DD-r2SCAN predicts that Zr on Al's site next to Zr on Al's site in wurtzite AlN (P63mc) (in its lowest form at each charge) (remark: not checked against measurements) has a lowest principal value of the elastic dipole (positive if it expands the crystal) (charge -1, Fermi level at the valence band top) of 6.7 eV, a middle principal value of the elastic dipole (positive if it expands the crystal) (charge -1, Fermi level at the valence band top) of 36.4 eV and a highest principal value of the elastic dipole (positive if it expands the crystal) (charge -1, Fermi level at the valence band top) of 40.7 eV.